Computed values

Formula & Case & Theory & Remark & Result \\
\hline
gaseous CHI & name: iodomethylene & PBE0-D3(BJ)//ωB97X-D3(BJ) & not checked against measurements; a ground state's spin is unsure & VEA 1.60 eV; EA_ad 1.84 eV \\
gaseous IrCp(CO) & name: carbonyl(cyclopentadienyl)iridium & ωB97M-V without VV10//ωB97X-D3(BJ) & a ground state's spin is unsure & dipole moment 2.92 D \\
SiClF$_{2}$(a) → SiClF(a) + F(a) on CoSi(100)-Co/Si & - & r2SCAN+rVV10//rev-vdW-DF2 & not checked against measurements; the slab's lower magnetic state isn't used & reaction energy at infinite separation of the adsorbed species 0.49 eV \\
prereaction complex for gas-phase formation of RhHClI(PF3) from RhCl(PF3) and HI by oxidative addition (OA) & triplet & PW6B95-D3(BJ)//ωB97X-D3(BJ) & not checked against measurements & enthalpy minus the summed enthalpies of the isolated reactants, all at 298 K -52.2 kJ mol⁻¹ \\